Computed values

When C15 LuNi2 is calculated with r2SCAN, from the Fermi surface, the average plasma frequency is 3.33 eV.
We ran r2SCAN, from the Fermi surface on Mg6Al7 [R-3m] and found that its average plasma frequency is 6.50 eV.
We ran r2SCAN, from the Fermi surface on orthorhombic MnRh5Zn6 [Immm] and found that its average plasma frequency is 4.18 eV.
We ran r2SCAN, from the Fermi surface on BaSr2Al5 [P63/mmc] and found that its average plasma frequency is 2.86 eV.